Computed values

formula	case	theory	remark	Zr 3d5/2 binding energy (referenced to the vacuum level of the adsorbate-free surface, calibrated to one measured line) [eV]
clean m-ZrO2(-111)	surface Zr atom (bonded to 6 O, and to Cl of the adsorbate; 1.4 Å below the adsorbate-free surface's top heavy atom; one of 4 alike) beside the adsorbed product of the step HfCl3* → HfCl2* + Cl* (earlier: HfCl4 dissociates at its bond to Cl), adsorption density 0.75 nm⁻²	PBEsol ΔSCF on r2SCAN+rVV10 geometries	its lab check passed, but had no case like this; its calibration, in a metal, may not carry over; the product may have lower forms; less sure for a transition metal in a compound	186.57